{"formula": "Bi1 Ti3", "sg": "P2_1/m", "xc": "r²SCAN", "shear modulus [GPa]": 43.3, "elastic modulus [GPa]": 114, "Poisson ratio": 0.31, "density [g/cm³]": 7.74, "inverse volume compressibility [GPa]": 100, "universal anisotropy index (5G_V/GR + KV/KR − 6)": 1.7}
{"formula": "Co2 Gd1 Si2", "sg": "I4/mmm", "xc": "r²SCAN", "shear modulus [GPa]": 106, "elastic modulus [GPa]": 257, "Poisson ratio": 0.22, "density [g/cm³]": 7.53, "inverse volume compressibility [GPa]": 151, "universal anisotropy index (5G_V/GR + KV/KR − 6)": 0.26}